| formula | symmetry | case | method | remark | interaction energy of the pair (negative for attraction) [eV] |
|---|---|---|---|---|---|
| Pd$_{7}$WAl$_{16}$ | P4/mmm | well-separated dopants | PET-OMat-S (machine-learned potential) | - | -0.026 |
| Sb$_{12}$P$_{2}$Se$_{14}$Te$_{7}$ | R3 | well-separated dopants | HSE06+D3(BJ) | doubtful: it includes the strain energy of another functional's geometry | 0.117 |